DFT results

Calculations on Al2PSb (space group R3m) with DFT-LDA yield a formation enthalpy of -0.30 eV atom⁻¹.
Calculations on SrLaGaO4 (space group I4mm) ((100) biaxial strain, ε = -0.5%) with GGA-PBEsol yield a static dielectric constant κ of 30.6. As measured, unstrained SrLaGaO4 (I4/mmm) has a static permittivity of 22 (300 K, at 10 GHz).
With HSE, we obtain for ScNiAs (space group F-43m) a calculated direct gap E_g,dir of 1.665 eV.
With GGA-PBEsol, we obtain for La4O3S3 (space group P2/m) (at 6 gigapascals) an a-axis lattice constant of 6.387 angstrom, a b of 3.853 angstrom, a unit cell dimension c of 8.045 angstrom, a density ρ of 5.909 g cm⁻³, an average nearest-neighbor distance of 2.499 angstrom and a shortest S–neighbor distance in the first coordination shell of 2.660 angstrom.
Calculations on TiCoCu (space group Imma) with r²SCAN yield an a-axis lattice constant of 4.648 angstrom, a b of 4.820 angstrom, a unit cell dimension c of 6.693 angstrom, a density ρ of 7.546 g cm⁻³ and an average nearest-neighbor distance of 2.482 angstrom.
With WC, we obtain for ZrW2Mo (space group P2/m) (at 10 gigapascals) a density of states within about 0.2 eV of the Fermi energy of 0.722 states/eV per atom and an average Fermi velocity of 5.319 10⁵ m/s.
With PET-OMat-S (machine-learned potential), we obtain for W7Nb (space group P-4m2) (ε_[100] = +1.6%, uniaxial) a volume per atom of 16.8 Å³ per atom.
Calculations on LuMo6S8 (space group R-3) with DFT-LDA yield an a-axis lattice constant of 8.889 angstrom, a unit cell dimension c of 11.13 angstrom, a density ρ of 6.585 g cm⁻³, an average nearest-neighbor distance of 2.408 angstrom, a shortest S–neighbor distance in the first coordination shell of 2.382 angstrom and a maximum distance from S to its first-shell neighbors of 2.622 angstrom. Experiment gives it a = 9.08, c = 11.15 Å (rhombohedral, hexagonal axes).